Simulation summary

## the reaction Al(iPr-amd)(CH3)* → Al(iPr-amd)* + CH3* on Co(0001), iPr-amd: N,N'-diisopropylacetamidinate
rev-vdW-DF2 results
dTS(Al-C), breaking bond: 2.62 Å
absolute value of the transition-state imaginary frequency, frozen slab: 138 cm⁻¹
net charge on the adsorbate at the saddle point (Bader partitioning): 0.62 e
zero-point energy contribution to the forward activation barrier: -0.08 eV

## AlH(CH3)2* dissociation to AlH(CH3)* and CH3* on Al–Ir-terminated IrAl(110) with an adlayer of 3.9 Al atoms nm⁻², slab cell with a surface area of 1.02 nm²
rev-vdW-DF2 results
remark: the saddle is mainly another motion than the bond's breaking
dTS(Al-C), breaking bond: 2.07 Å
absolute value of the transition-state imaginary frequency, frozen slab: 123 cm⁻¹
zero-point energy contribution to the forward activation barrier: -0.03 eV

## reaction Al(CH3CH(CH2)CH3)3I* + Cu* → Al(CH3CH(CH2)CH3)2I* + Cu(CH3CH(CH2)CH3)* on Al/Cu-terminated θ-CuAl2(101)
rev-vdW-DF2 results
dTS(Al-C), breaking bond: 2.82 Å
forming C-Cu bond distance at the TS: 2.01 Å
absolute value of the transition-state imaginary frequency, frozen slab: 43 cm⁻¹
net charge on the adsorbate at the saddle point (Bader partitioning): -1.04 e
zero-point energy contribution to the forward activation barrier: 0.00 eV

## reaction Al(C2H5)* + H* → Al* + C2H6* on Al/Cu-terminated η2-CuAl(001) (axes b < c < a)
rev-vdW-DF2 results
dTS(Al-C), breaking bond: 2.26 Å
forming C-H bond distance at the TS: 1.53 Å
absolute value of the transition-state imaginary frequency, frozen slab: 1290 cm⁻¹
net charge on the adsorbate at the saddle point (Bader partitioning): -0.33 e
zero-point energy contribution to the forward activation barrier: -0.02 eV

## scission of Al(CH3)2F* into Al(CH3)F* and CH3* on Al-terminated ZrAl3 (110) in the D0₂₃ (ZrAl3-type) structure
rev-vdW-DF2 results
dTS(Al-C), breaking bond: 2.53 Å
absolute value of the transition-state imaginary frequency, frozen slab: 64 cm⁻¹
net charge on the adsorbate at the saddle point (Bader partitioning): -1.20 e
zero-point energy contribution to the forward activation barrier: -0.01 eV